According to DFT-r2SCAN, double perovskite NbLuBa2O6 has an energy of formation of -3.4 eV per atom.

At the DFT-r2SCAN level, ZnMg3 (space group P63/mmc) shows an energy of formation of 0.0 eV per atom.

At the DFT-r2SCAN level, Hg2CeCa (space group Fm-3m) shows an energy of formation of -0.5 eV per atom.